Simulation summary

In2Sc2Cd2O7N in Cm (close pair) was studied in PBE (remark: doubtful: it includes the strain energy of another functional's geometry), where its defect–defect interaction energy (negative if attractive) equals -1.367 eV.

monoclinic Y6Sc6In3Si2N13 in Cm, #8 (dopants close together) was studied in CHGNet 0.3.0 (machine-learned potential), where its defect–defect interaction energy (negative if attractive) equals -1.831 eV.

monoclinic Hg9Zn9P2S16 in Cm, #8 (dopants close together) was studied in r2SCAN (remark: doubtful: the reference from which the result counts may be unsound), where its defect–defect interaction energy (negative if attractive) equals 0.253 eV.

Within AM05, triclinic Cd3Ag2Hg10Te15 in P1, #1 (dopants close together) (remark: doubtful: it includes the strain energy of another functional's geometry) is found to have a defect–defect interaction energy (negative if attractive) of 0.048 eV.